Simulation summary

formula, space group, case, method, remark, result
gas-phase dissociative electron attachment e⁻ + As(tBu) → As⁻ + tBu, -, -, B2GP-PLYP-D3(BJ)//ωB97X-D3(BJ), not checked against measurements, thermodynamic threshold energy at 0 K 1.34 eV
"shorted parallel-plate capacitor made of (0001)-oriented WZ Al0.67Sc0.33N and (111)-oriented, titanium-terminated TiN electrodes", -, "8 cation planes thick, ordered alloy with zigzag chains of the rarer cation, rock-salt TiN strained to fit the film, abrupt single-domain model, with 1 N added for each outermost cation at its top interface", TASK on r²SCAN+rVV10 geometries, "not checked against measurements; the electrode is strained by up to 5.6%; an electrode reconstructed; such voltages were far off in lab checks, mostly with the wrong sign", "built-in voltage Vbi (top minus bottom electron barrier, D = 0) 1.00 V"
an isolated pair of neutral V and Sb atoms, -, "lowest electronic state found, head-on collision, by centre-of-mass energy", scalar-relativistic PBE0, not checked against measurements, minimum interatomic separation R_min in a collision at 1 eV 1.962 Å; minimum interatomic separation R_min in a collision at 3 eV 1.861 Å; minimum interatomic separation R_min in a collision at 10 eV 1.655 Å; minimum interatomic separation R_min in a collision at 30 eV 1.411 Å; minimum interatomic separation R_min in a collision at 100 eV 1.126 Å; minimum interatomic separation R_min in a collision at 300 eV 0.854 Å
CuAl2, I4/mcm, Ga on Al's site, optB86b-vdW on r²SCAN geometries, not checked against measurements, "defect formation energy of dissolved Ga, chemical potentials fixed by bulk Ga and bulk Al 0.17 eV"
Pt5Ca, "P6/mmm, no. 191", -, PBEsol, not checked against measurements, λep 0.347; a-axis transport EPC constant 0.389; transport EPC constant λtr (c axis) 0.363; logarithmically averaged phonon energy ħω_log 10.1 meV
CH2CHCCH* dissociation to CHCHCCH* + H* at the (211) surface of iridium, -, -, harmonic transition-state theory on RPBE//rev-vdW-DF2, -, "log10 of the forward rate constant in s⁻¹ at 200 °C 7.1; log10 of the forward rate constant in s⁻¹ at 300 °C 8.2; log10 of the forward rate constant in s⁻¹ at 400 °C 8.9; lg(k_rev/s⁻¹) at 300 °C, site-normalised, unit coverages 6.8; base-10 logarithm of the reactive sticking coefficient at 300 °C 0.0"
isolated neutral He–Tl diatomic system, -, "lowest electronic state found, head-on collision, by centre-of-mass energy", scalar-relativistic ωB97M-V, not checked against measurements, minimum interatomic separation R_min in a collision at 300 eV 0.4907 Å; minimum interatomic separation R_min in a collision at 1000 eV 0.3107 Å; minimum interatomic separation R_min in a collision at 3000 eV 0.1884 Å
TiN(111)/orthorhombic Hf0.5Zr0.5O2/TiN(111) stack with 5.6 additional O atoms per nm², -, O atom (bonded to 3 Ti at 2.05 to 2.36 Å and 1 Hf at 2.08 Å; 2.1 Å from the defect's centre; 1.3 Å outside the electrode's outer plane that the polarization points towards) at interstitial H (2.5 Å into the orthorhombic Hf0.5Zr0.5O2 from the electrode's outer plane that the polarization points towards) in a stack, LAK ΔSCF on r²SCAN geometries, atoms' shifts narrowly missed their lab check; one small model of the interface; the oxide has a head-to-head domain wall, O 1s core-level shift relative to the same atom in the defect-free structure -0.54 eV
aqueous [Si(C6H5O2)(OH)3], -, "tetrahedral, singlet, ligand bound by 1 phenolic O, protonated at phenolic O; ligand, in any protonation state: catecholate", ωB97M-V/SMD//B3LYP-D4 with no outer waters, -, Wiberg bond order from Si to the ligand's phenolic O 0.68; lowest Si–OH Wiberg bond index 0.75; highest WBI among the Si–OH bonds 0.76
Mg-doped monoclinic HfO2 (P21/c) with Mg on 6.25% of cation sites and charge-compensating vacancies on 3.12% of O sites, -, "stress-free, one quasi-random Hf30Mg2O62 cell", r2SCAN, not checked against measurements, calculated bandgap energy (counting any defect levels) 4.25 eV
isolated neutral O–F diatomic system, -, "lowest electronic state found, head-on collision, by centre-of-mass energy", scalar-relativistic MP2, not checked against measurements, minimum interatomic separation R_min in a collision at 1 eV 1.053 Å; minimum interatomic separation R_min in a collision at 3 eV 1.002 Å; minimum interatomic separation R_min in a collision at 10 eV 0.898 Å; minimum interatomic separation R_min in a collision at 100 eV 0.592 Å; minimum interatomic separation R_min in a collision at 300 eV 0.4319 Å; minimum interatomic separation R_min in a collision at 1000 eV 0.2653 Å
V_N near the SiO2/GaN interface on the polar faces of GaN, -, "3.9 Å into the GaN from interface 1, the Ga face, (0001), of GaN against SiO2, at a site bonded to 4 Ga, Fermi level at the VBM of GaN, against N2 molecules", r2SCAN, one site in one model; not converged with the cell's size; not checked against measurements, formation energy (q = +3) 1.88 eV
gas-phase reaction of Ir(CH2CHCH2)(CO)2 with SiH2Cl2 giving the oxidative-addition product Ir(CH2CHCH2)(SiH2Cl)Cl(CO)2, -, -, PW6B95-D3(BJ)//ωB97X-D3(BJ), the same calculation in ωB97M-V missed its lab check on activation energies, "ΔH‡ (298 K, singlet path, vs. separated reactants) 60.9 kJ/mol"
"C2H2 on the silicon-terminated IrSi(011) surface, Miller index referred to axes b < a < c", -, -, rev-vdW-DF2, -, change in zero-point energy upon adsorption 0.12 eV; net QTAIM charge on the adsorbate -1.34 e; adsorption-induced work function change at a coverage of one adsorbate per 1.57 nm² -0.12 eV; wavenumber of the stiffest harmonic adsorbate mode 3005 cm-1
Ga-Zn-O in the amorphous phase (Ga:Zn at. ratio 1:2), -, "Zn atom (bonded to 4 O; 3.97 Å from the defect) (the lower in coupling of 2 such) at an O vacancy holding one H (charge -1; as H on metal; the missing O was bonded to 2 Ga and 1 Zn; nearest metals Ga at 1.6 Å, Ga at 1.7 Å, Zn at 2.1 Å, Zn at 2.6 Å and Zn at 3.5 Å)", LAK on r²SCAN geometries, "such values missed their lab check; a learned potential made the glass; metals trap two of the electrons, and in HSE06 such forms are almost never as stable as charge +1", C_Q (e²qQ/h) of ⁶⁷Zn 23.7 MHz
the reaction CHNH2* → CNH2* + H* on N/Ti-terminated TiN(100), -, -, RPBE//rev-vdW-DF2, -, "forward barrier Ea,fwd, referenced to the adsorbed reactant 1.38 eV"
perovskite-type SrTiO3 in which barium replaces 3 of the strontium atoms in 4 formula units, -, "lowest arrangement found, (110) film clamped to the lattice of SrRuO3, space group Pmm2, pseudocubic axes a ≤ b, single domain at 0 K and fixed strain", r²SCAN+rVV10 with PBEsol's Born charges and ε∞, "this method missed its lab check; for one orientation of the dopants; the cell is polar, so this may be a frozen ferroelectric's response; omits the quantum motion that keeps real SrTiO3 non-polar", lowest principal static dielectric constant 46.4; middle principal value of the diagonalised static permittivity tensor 63.7; largest principal static dielectric constant 238
V-doped 2H-MoSe2 (P63/mmc) with 3.12% of Mo sites substituted (5.0×10²⁰ cm⁻³), -, "bulk layered crystal, periodic array of neutral dopants, at the undoped r2SCAN+rVV10 lattice, no spin-orbit coupling", r²SCAN on r²SCAN+rVV10 geometries, not checked against measurements, number of valence-band holes per acceptor 1
gaseous TaCl2Br3, -, name: tribromodichlorotantalum, ωB97X-D3(BJ), -, θ_min(Br–Ta–Cl) 90 deg; largest Br–Ta–Cl bond angle 180 deg; bond angle ∠(Cl–Ta–Cl) 90 deg
Rh(CH2CHCH2)2* → Rh(CH2CHCH2)* + CH2CHCH2* on Rh(211), -, -, rev-vdW-DF2, this method missed its lab check, "forward barrier Ea,fwd, referenced to the adsorbed reactant 0.04 eV"
gas-phase dissociative ionization e⁻ + InMe(NEtMe) → In(NEtMe)⁺ + CH3 + 2 e⁻, -, -, r²SCAN-D4//ωB97X-D3(BJ), not checked against measurements, thermodynamic threshold energy at 0 K 7.46 eV
a free-standing (001) film of 8 cation layers cut from polar orthorhombic (Pca21) Hf0.5Zr0.5O2, -, "polar axis c, Hf and Zr in alternate planes, in-plane lattice relaxed, with areas as cut, bare, faces named by its polarization as cut", LDA on r²SCAN+rVV10 geometries, not checked against measurements, parent-crystal ΔE vs. bulk monoclinic (P21/c) 43.9 meV per cation
gaseous IrOBr4⁺, -, "singlet, rearranged, cation of: tetrabromooxoiridium", ωB97X-D3(BJ), -, interatomic distance d(Ir-O) 1.643 Å; minimum internuclear distance r_min(Ir–Br) 2.324 Å
amorphous In-Zn oxide (In:Zn = 2:1), -, "O atom (of a hydroxyl; neighbours In at 2.21 Å (which has 6 O), In at 2.28 Å (6 O); H at 0.967 Å; 0.97 Å from the defect) at an O vacancy holding two H (charge +2; as one H on metal and a hydroxyl; the missing O was bonded to 2 In and 2 Zn; nearest metals In at 2.0 Å, Zn at 2.1 Å, In at 2.7 Å, Zn at 3.3 Å and Zn at 3.4 Å)", r²SCAN ΔSCF, "a learned potential made the glass; without the cell's charged background, about 0.2 eV higher per unit of positive charge", O 1s XPS binding energy shift vs. the mean over O atoms in the defect-free film 1.43 eV